First-principles data

Calculations on orthorhombic Ba2Zn4BiP3 (space group C222, No. 21) with HSE06 (remark: doubtful) yield an energy of mixing from BaZn2Bi2 and BaZn2P2 in the I4/mmm structure of 28.91 meV/atom.